Relaxed structures from a DFT study of the aqueous cleavage of the Ge-Ge bond of GeH3-GeH3 (a cluster model of germanium) by OH⁻ with N(CH3)4⁺; 3 further explicit waters, its parts already together

They can include metastable forms and fragments. Learned potentials proposed many of the starting structures.

The reactants' complex (4 C, 2 Ge, 25 H, 1 N and 4 O atoms, singlet), relaxed in B3LYP-D4 in a continuum of water:
36
pbc="F F F"
Ge -1.281 -2.447 -1.948
Ge -3.152 -1.984 -0.461
O 0.706 2.283 -2.342
C 2.005 0.503 1.744
N 0.65 -0.135 1.693
C 0.779 -1.539 1.184
C 0.053 -0.156 3.068
C -0.237 0.65 0.774
O -1.824 1.655 -2.128
O 2.247 0.184 -2.147
O 1.435 3.768 -0.323
H -0.389 -1.202 -2.102
H -1.796 -2.844 -3.347
H -0.417 -3.602 -1.403
H -2.7 -1.974 1.012
H -4.247 -3.059 -0.622
H -3.773 -0.61 -0.785
H 0.87 2.733 -3.183
H 2.644 -0.087 2.411
H 2.419 0.519 0.73
H 1.893 1.525 2.127
H -0.22 -1.989 1.149
H 1.429 -2.098 1.867
H 1.215 -1.506 0.179
H -0.935 -0.628 3.01
H -0.037 0.877 3.424
H 0.714 -0.732 3.726
H -1.225 0.178 0.756
H 0.207 0.644 -0.225
H -0.309 1.676 1.153
H -0.839 1.888 -2.224
H -1.835 0.723 -1.867
H 1.643 -0.551 -1.963
H 1.64 0.996 -2.239
H 1.154 3.193 -1.115
H 1.514 3.148 0.416

The products' complex (4 C, 2 Ge, 25 H, 1 N and 4 O atoms, singlet), relaxed in B3LYP-D4 in a continuum of water:
36
pbc="F F F"
Ge -1.346 0.192 2.925
Ge -0.069 1.239 -3.541
O -2.071 0.968 1.507
C 0.383 -1.613 -0.459
N 1.763 -1.191 -0.053
C 2.742 -1.601 -1.11
C 1.801 0.298 0.115
C 2.122 -1.846 1.247
O -0.764 2.835 0.234
O -3.003 -0.481 -0.455
O -4.258 2.323 1.993
H -2.208 0.473 4.184
H 0.083 0.742 3.169
H -1.256 -1.341 2.715
H 0.542 2.324 -2.637
H -0.464 1.859 -4.894
H 0.962 0.12 -3.765
H -2.619 0.06 0.312
H 0.374 -2.703 -0.576
H -0.32 -1.307 0.322
H 0.134 -1.124 -1.407
H 2.461 -1.113 -2.051
H 2.702 -2.691 -1.218
H 3.744 -1.284 -0.798
H 1.084 0.579 0.893
H 2.817 0.589 0.408
H 1.53 0.764 -0.839
H 2.087 -2.933 1.109
H 3.132 -1.528 1.529
H 1.396 -1.533 2.005
H -0.317 2.399 -0.506
H -1.239 2.09 0.73
H -2.423 -0.287 -1.206
H -1.319 0.655 -2.861
H -3.415 1.791 1.808
H -4.765 2.273 1.17

An intermediate (4 C, 2 Ge, 25 H, 1 N and 4 O atoms, singlet), relaxed in B3LYP-D4 in a continuum of water:
36
pbc="F F F"
Ge -0.689 -2.627 0.354
Ge 2.596 -0.563 -1.691
O -0.5 -1.72 -1.223
C -0.165 1.402 0.668
N 0.819 1.555 1.789
C 1.279 0.2 2.234
C 0.166 2.263 2.937
C 1.997 2.352 1.314
O -3.792 -1.138 -3.562
O -1.61 -2.964 -3.455
O -2.322 0.241 -1.703
H -1.51 -1.729 1.292
H 0.719 -2.905 0.899
H -1.446 -3.912 -0.009
H 3.62 -1.067 -2.817
H 2.782 0.99 -2.028
H 3.682 -0.57 -0.516
H 0.44 -1.384 -1.358
H -0.492 2.4 0.351
H -1.016 0.815 1.03
H 0.33 0.879 -0.158
H 2.002 0.328 3.047
H 0.407 -0.366 2.581
H 1.744 -0.306 1.381
H -0.691 1.667 3.271
H -0.165 3.25 2.594
H 0.9 2.365 3.745
H 2.706 2.452 2.144
H 1.642 3.338 0.992
H 2.461 1.82 0.476
H -4.586 -1.504 -3.146
H -3.356 -0.601 -2.854
H -1.159 -2.566 -2.676
H -2.408 -2.404 -3.566
H -2.747 0.453 -0.859
H -1.638 -0.443 -1.481
